Calculated properties

amorphous gallium-zinc oxide (5:1 Ga:Zn), Ga atom (neighbours O at 1.81, 1.83, 1.90 and 1.98 Å; nearest metal Ga at 3.16 Å; 3.32 Å from the defect) at an O vacancy (charge +2; the missing O was bonded to 3 Ga; nearest metals Ga at 1.8 Å, Ga at 2.4 Å, Ga at 2.6 Å, Ga at 2.9 Å and Ga at 3.3 Å); HSE06 on r2SCAN geometries (remark: such values missed their lab check; a learned potential made the glass; includes a lasting rearrangement of the glass); ⁷¹Ga quadrupole coupling C_Q (eQV_zz/h) 19.8 MHz; asymmetry parameter of the nuclear quadrupole interaction 0.83
amorphous In-Ga-Zn oxide (In:Ga:Zn = 1:2:1), Ga atom (bonded to 4 O; to 5 O without the defect; 2.20 Å from the defect) at an O vacancy holding one H (charge +1; as H on metal; the missing O was bonded to 1 In and 2 Ga; nearest metals Ga at 1.8 Å, Ga at 2.2 Å, In at 3.3 Å, In at 3.4 Å and Ga at 3.5 Å); r2SCAN (remark: such values missed their lab check; a learned potential made the glass); ⁷¹Ga quadrupole coupling C_Q (eQV_zz/h) 38.4 MHz; asymmetry parameter of the nuclear quadrupole interaction 0.71
amorphous indium-gallium oxide (1:2 In:Ga), Ga atom (bonded to 4 O; to 5 O without the defect; 3.50 Å from the defect) at an O vacancy (charge +2; the missing O was bonded to 2 In and 1 Ga; nearest metals In at 2.2 Å, In at 2.3 Å, Ga at 2.8 Å, Ga at 3.3 Å and Ga at 3.5 Å); LAK on r2SCAN geometries (remark: such values missed their lab check; a learned potential made the glass; includes a lasting rearrangement of the glass); ⁷¹Ga quadrupole coupling C_Q (eQV_zz/h) 23.3 MHz
Ga$_2$O$_3$ with an amorphous structure, Ga atom (with a share of the trapped electrons; neighbours O at 1.87, 1.88 and 1.91 Å; nearest metal Ga at 2.40 Å; 3.31 Å from the defect) at interstitial H (charge -1; as a hydroxyl; nearest metals Ga at 2.3 Å, Ga at 2.3 Å, Ga at 2.4 Å, Ga at 2.5 Å and Ga at 2.9 Å); r2SCAN (remark: such values missed their lab check; a learned potential made the glass; metals trap two of the electrons; includes a lasting rearrangement of the glass); ⁷¹Ga quadrupole coupling C_Q (eQV_zz/h) -24.2 MHz; asymmetry parameter of the nuclear quadrupole interaction 0.35
amorphous indium-gallium oxide (1:5 In:Ga), Ga atom (bonded to 4 O; 3.87 Å from the defect) at interstitial H (charge -1; as H on metal; nearest metals Ga at 1.6 Å, Ga at 1.9 Å, Ga at 2.6 Å, Ga at 2.9 Å and Ga at 3.0 Å); LAK on r2SCAN geometries (remark: such values missed their lab check; a learned potential made the glass; usually not the lowest form at this charge); ⁷¹Ga quadrupole coupling C_Q (eQV_zz/h) -11.0 MHz
amorphous gallium-zinc oxide (2:1 Ga:Zn), Ga atom (with a share of the trapped electrons; neighbours O at 1.87, 1.91 and 2.01 Å; nearest metal Ga at 2.43 Å; 1.79 Å from the defect) at an O vacancy (charge 0; the missing O was bonded to 2 Ga and 2 Zn; nearest metals Ga at 1.6 Å, Ga at 1.8 Å, Zn at 2.5 Å, Zn at 2.6 Å and Zn at 2.8 Å); r2SCAN (remark: such values missed their lab check; a learned potential made the glass); ⁷¹Ga quadrupole coupling C_Q (eQV_zz/h) -28.6 MHz; asymmetry parameter of the nuclear quadrupole interaction 0.62
amorphous In-Ga-Zn oxide (In:Ga:Zn = 1:4:1), Ga atom (bonded to 4 O; 2.36 Å from the defect) at interstitial H (charge -1; as a hydroxyl; nearest metals Zn at 2.4 Å, Ga at 2.4 Å, Ga at 2.4 Å, Ga at 2.5 Å and Ga at 2.7 Å); r2SCAN (remark: such values missed their lab check; a learned potential made the glass; metals trap two of the electrons, and in HSE06 such forms are almost never as stable as charge +1; includes a lasting rearrangement of the glass); ⁷¹Ga quadrupole coupling C_Q (eQV_zz/h) -17.3 MHz; asymmetry parameter of the nuclear quadrupole interaction 0.89
amorphous In-Ga-Zn oxide (In:Ga:Zn = 2:3:1), Ga atom (with a share of the trapped electrons; neighbours O at 1.89, 1.91 and 2.04 Å; nearest metal Zn at 2.62 Å; 1.51 Å from the defect) at an O vacancy (charge 0; the missing O was bonded to 2 Ga and 1 Zn; nearest metals Ga at 1.5 Å, Zn at 1.8 Å, In at 2.5 Å, Ga at 3.0 Å and Zn at 3.2 Å); HSE06 on r2SCAN geometries (remark: such values missed their lab check; a learned potential made the glass; the sign means little, as η is near 1); ⁷¹Ga quadrupole coupling C_Q (eQV_zz/h) -26.0 MHz; asymmetry parameter of the nuclear quadrupole interaction 0.92